formula & symmetry & system & experiment & method & remark & result \\
\hline
MoS2 & - & Nb substituting for Mo in a sheet, 1 in 12 & - & r2SCAN+D3(BJ)-ATM & doubtful: the moment doesn't fit the electron count, so bands are partly filled on this k-mesh & total spin moment ms of the cell 0.873 μ_B; maximum atom-resolved spin moment 0.100 μ_B \\
(010)-oriented TaNb₂WO₈ surface & Cmm2 & 3.5 Å thick layer & - & DFT-PBE & doubtful: it includes the strain energy of another functional's geometry & specific surface energy 1.34 J/m² \\
SbAs & R3m & neutral Sb vacancy, 32-atom cell & - & LAK & - & mean density of states in a window of roughly ±0.4 eV centred on EF 0.258 states/eV per atom \\
GeSi2N4 & I-42d & In substituting for Si, 12.5% In & - & DFT-PBE & - & total spin moment ms of the cell 0.999 μ_B; maximum atom-resolved spin moment 0.126 μ_B \\
MgO & Fm-3m & (110) surface, 9.0 Å film & MgO (Fm-3m): ionisation energy 6.7 eV (MIES) & HSE06@PBE & - & ionization potential 6.03 eV \\
ordered W₀.₈Mo₀.₂N & P6̄m2 & substitutional C impurity at the N site (site 1 of 3), on 1 of 20 sublattice sites & - & optB88-vdW & doubtful: it includes the strain energy of another functional's geometry & substitution energy 0.09 eV \\
(101̄0)-oriented AuCuIn₂ surface & P3̄m1 & 7.3 Å thick layer & - & AM05 & - & calculated VBM–CBM gap 0.00 eV \\
TaNb2WRu2 & P4mm & Bi substituting for Ta, 1 in 4 & - & SCAN & - & mean density of states in a window of roughly ±0.4 eV centred on EF 0.786 states/eV per atom \\
(110)-oriented c-BAs surface & - & 6.8 Å thick layer & - & PBEsol+D3 & - & ionization potential 5.15 eV \\
(110)-oriented LiBeIrCu surface & F4̄3m & 3.9 Å thick layer & - & DFT-PBE & doubtful & mean density of states in a window of roughly ±0.2 eV centred on EF 0.356 states/eV per atom \\
CaHfO2Te & I4mm & (100) surface, 3.8 Å film & - & DFT-PBE & - & specific surface energy 0.52 J/m² \\
sinoite (Si₂N₂O) & - & (110)-oriented surface, 4.7 Å thick layer & - & PET-OMat-S+D3(BJ) (machine-learned potential) & - & specific surface energy 2.06 J/m² \\